Simulation summary

r²SCAN predicts that BiPd6V [P4/mmm, #123] has a volume per atom of 15.9 Å³ per atom. r2SCAN+U gives MnInB2F8 [P-3m1, #164] a volume per atom of 16.0 Å³ per atom.